Computed values

Within r2SCAN+rVV10 with HSE06 band edges, the hexagonal LiO(10-12)/matlockite-type BaHCl(001) heterointerface is found to have a valence-band edge of the film above that of the substrate of 0.84 eV and a conduction-band edge of the film above that of the substrate of 0.77 eV.